chalcopyrite As2BeGe (110) surface, 15.3 Å film | HSE06 | surface formation energy 0.9 J/m²